DFT results

Q: What does PBE+D3(BJ) give for a 2D sheet of monoclinic Hf$_{2}$SSe$_{2}$Te (Pm) (2 layers)?
A: The avg. NN distance r$_{NN}$ is 2.633 angstrom, the thickness between the outermost atoms is 9.816 angstrom and the average interlayer spacing is 6.325 angstrom.

Task: estimate the PBEsol result for the (001) facet of pyrite-type CuSe$_{2}$ (12.1 Å film).
Answer: avg. NN distance r$_{NN}$ 2.404 angstrom, film thickness (nucleus to nucleus) 10.43 angstrom and shortest interatomic distance 2.357 angstrom

Task: estimate the PBEsol result for the (11-20) facet of rhombohedral InAlO$_{3}$ (R3c) (7.7 Å film).
Answer: avg. NN distance r$_{NN}$ 1.906 angstrom, film thickness (nucleus to nucleus) 6.998 angstrom and shortest interatomic distance 1.802 angstrom

Task: estimate the PBE+D3(BJ) result for a 2D sheet of monoclinic WMoS$_{2}$Te$_{2}$ (Pm) (2 layers).
Answer: avg. NN distance r$_{NN}$ 2.527 angstrom, thickness between the outermost atoms 9.915 angstrom and average interlayer spacing 6.449 angstrom

Task: estimate the PBE result for a film with its surfaces parallel to the (10-10) planes of AuCuSn$_{2}$ (about 8 Å thick, with In for the outermost Sn).
Answer: avg. NN distance r$_{NN}$ 2.679 angstrom, thickness between the outermost atoms 5.738 angstrom and nearest-neighbor distance between a substituted site and the rest of the film 2.690 angstrom

Q: What does PBEsol give for the (11-20) facet of rhombohedral Mg$_{3}$ZnO$_{4}$ (R-3m) (6.0 Å film)?
A: The avg. NN distance r$_{NN}$ is 1.997 angstrom, the film thickness (nucleus to nucleus) is 4.457 angstrom and the shortest interatomic distance is 1.973 angstrom.

Q: What does PBEsol give for the (100) surface of WP2 (C2/m) (3.7 Å film)?
A: The avg. NN distance r$_{NN}$ is 2.422 angstrom, the film thickness (nucleus to nucleus) is 1.915 angstrom and the shortest interatomic distance is 2.414 angstrom.

Task: estimate the PBE result for the (11-20) facet of trigonal GaAlNAs (P3m1) (3.6 Å film).
Answer: avg. NN distance r$_{NN}$ 1.973 angstrom, film thickness (nucleus to nucleus) 2.956 angstrom and shortest interatomic distance 1.797 angstrom

Task: estimate the PBEsol result for the (001) facet of monoclinic ZnSnO$_{3}$ (C2/m) (11.8 Å film).
Answer: avg. NN distance r$_{NN}$ 1.949 angstrom, film thickness (nucleus to nucleus) 10.59 angstrom and shortest interatomic distance 1.873 angstrom

Q: What does PBEsol give for the (100) facet of monoclinic Sc$_{2}$InN$_{3}$ (C2/m) (14.4 Å film)?
A: The avg. NN distance r$_{NN}$ is 2.194 angstrom, the film thickness (nucleus to nucleus) is 12.57 angstrom and the shortest interatomic distance is 2.066 angstrom.

Q: What does PBE give for the (100) surface of CsLiBr2 (P4/nmm) (7.8 Å film)?
A: The avg. NN distance r$_{NN}$ is 2.817 angstrom, the film thickness (nucleus to nucleus) is 5.393 angstrom and the shortest interatomic distance is 2.439 angstrom.

Q: What does PBEsol give for the (001) facet of MnP-type NiSi (Pnma) (5.5 Å film)?
A: The avg. NN distance r$_{NN}$ is 2.224 angstrom, the film thickness (nucleus to nucleus) is 3.857 angstrom and the shortest interatomic distance is 2.198 angstrom.

Task: estimate the PBEsol result for the (001) facet of rock-salt TiC (17.2 Å film).
Answer: avg. NN distance r$_{NN}$ 2.115 angstrom, film thickness (nucleus to nucleus) 15.10 angstrom and shortest interatomic distance 2.061 angstrom

Q: What does PBEsol give for the (0001) facet of corundum-type Ti$_{2}$O$_{3}$ (9.3 Å film)?
A: The avg. NN distance r$_{NN}$ is 1.925 angstrom, the film thickness (nucleus to nucleus) is 7.901 angstrom and the shortest interatomic distance is 1.818 angstrom.

Q: What does PBEsol give for the (11-20) surface of CdZnS2 (R3m) (3.9 Å film)?
A: The avg. NN distance r$_{NN}$ is 2.319 angstrom, the film thickness (nucleus to nucleus) is 2.644 angstrom and the shortest interatomic distance is 2.238 angstrom.

Task: estimate the PBE result for the (110) facet of chalcopyrite CuInS$_{2}$ (I-42d) (7.9 Å film).
Answer: avg. NN distance r$_{NN}$ 2.316 angstrom, film thickness (nucleus to nucleus) 6.317 angstrom and shortest interatomic distance 2.213 angstrom